DFT results

Hf5Pd3 in P4/mmm by r2SCAN meta-GGA => atomic volume 19 Å³/atom
AgPaO3 in R-3c, (01-12)-oriented surface by r2SCAN meta-GGA => E_surf 1.0 J m⁻²